a Ga vacancy with added 3 H near the interface of amorphous SiO2 on amorphous InGaZnO4, 2.6 Å into the amorphous InGaZnO4 from interface 1; HISS (remark: one site in one model; a metastable level in HSE06; the glass itself may hold the carrier; includes a wider rearrangement of the stack; the same calculation in HSE06 missed its lab check); thermodynamic charge-state transition energy (+2/+1) measured from the valence band top of amorphous InGaZnO4: 2.81 eV